{"compound": "BeTiIrGa", "space_group": "F-43m", "method": "HLE16", "hole effective mass (harmonic mean over directions) [mₑ]": 0.673}
{"compound": "IrNi2PtSc2", "space_group": "#1", "method": "HSE06", "calculated VBM–CBM gap [eV]": 0.0}
{"compound": "InSiTe3", "system": "two-dimensional (2D) nanosheet, under an in-plane biaxial strain of -3%", "method": "HSEsol", "conduction band minimum below the vacuum level [eV]": 4.1}
{"compound": "Au3NiZr2", "space_group": "#99", "method": "MACE-MPA-0 (machine-learned potential)", "formation energy from the elements [eV per atom]": -0.5}
{"compound": "tetragonal CaO3Ti perovskite", "system": "under uniaxial strain of -0.75% in the [001] direction", "method": "SCAN0", "calculated lowest direct bandgap [eV]": 4.911, "measured": "unstrained CaO3Ti (orthorhombic perovskite, Pnma): smallest direct gap 3.5 eV (Gamma-Gamma, approximate)"}
{"compound": "CH4P2Se", "space_group": "#18", "system": "pressurized to 0.5 GPa", "method": "LDA", "volume [Å3/atom]": 13}
{"compound": "Li8O16SSe3", "space_group": "#3", "method": "r2SCAN", "threshold energy for strong absorption (10 per micrometer) [eV]": 5.538, "optical reflectivity at a wavelength of 589 nm [%]": 6.675, "589 nm refractive index": 1.697, "absorption index k at 589 nm": 0.000, "193 nm refractive index": 1.951, "absorption index k at 193 nm": 0.285}
{"compound": "AlNi3Pd2", "space_group": "#12", "method": "EAM (force field)", "remark": "without LO-TO splitting", "top zone-centre optical mode [cm-1]": 288}
{"compound": "BaGa6Pd", "space_group": "#123", "system": "+2% (001) biaxial strain", "method": "r2SCAN", "density of states within about 0.2 eV of the Fermi energy [states/eV per atom]": 0.350, "total energy per atom referenced to zero strain [meV/atom]": 5.694, "⟨σ∥⟩ (tension positive) [GPa]": 2.238}
{"compound": "PtSn", "space_group": "#221", "method": "HSE06", "calculated VBM–CBM gap [eV]": 0.0, "measured": "PtSn (B8_1, P63/mmc): band gap 0 eV (a metal, no gap)"}
{"compound": "Fe2NiPtSn4Ta4", "space_group": "#82", "method": "HSE06", "volume [Å3/atom]": 18}
{"compound": "Fe3In", "space_group": "#194", "method": "PBEsol+DMFT", "largest lasting magnetic moment of any d shell in the paramagnetic regime [μB]": 1.983, "largest instantaneous d-shell magnetic moment [μB]": 2.443}
{"compound": "HfNi3Pt3Ti", "space_group": "#69", "system": "pressurized to 3 GPa", "method": "PBEsol", "volume [Å3/atom]": 13}
{"compound": "Br6CaLaNa", "space_group": "#143", "method": "r2SCAN", "remark": "doubtful", "hole effective mass (harmonic mean over directions) [mₑ]": 2.538}
{"compound": "Pt2S6SeTa2Te", "space_group": "#8", "method": "r²SCAN+D3(BJ)", "density of states within about 0.4 eV of the Fermi energy [states/eV per atom]": 0.372}
{"compound": "Ge3Se2Sn2Te3", "space_group": "#44", "method": "LDA", "remark": "doubtful: it includes the strain energy of another functional's geometry", "formation energy from the elements [eV per atom]": -0.2}
{"compound": "AuSr4Zn3", "space_group": "#25", "system": "-2% (001) biaxial strain", "method": "r2SCAN", "volume [Å3/atom]": 30}
{"compound": "AuCaGa6", "space_group": "#123", "system": "+3% (001) biaxial strain", "method": "LDA", "calculated VBM–CBM gap [eV]": 0.0}
{"compound": "CoCu2GaSc4", "space_group": "#166", "system": "+1.2% (10-10) biaxial strain", "method": "PBEsol", "volume [Å3/atom]": 17}
{"compound": "C2CaF6O6S2", "space_group": "#148", "method": "r²SCAN+D3(BJ)", "effective mass of electrons [mₑ]": 0.93}
{"compound": "IrNV3", "space_group": "#221", "method": "BEEF-vdW", "remark": "without LO-TO splitting", "top zone-centre optical mode [cm-1]": 712}
{"compound": "Ga7P5Sb2", "space_group": "#160", "method": "SevenNet-0 (machine-learned potential)", "bulk modulus K [GPa]": 61}
{"compound": "SSeTe2Zn4", "space_group": "#5", "method": "PET-OMat-S (machine-learned potential)", "volume [Å3/atom]": 25}
{"compound": "Mo2O8PbSr", "space_group": "#82", "system": "under uniaxial strain of -0.8% in the [001] direction", "method": "OFR2", "volume [Å3/atom]": 15}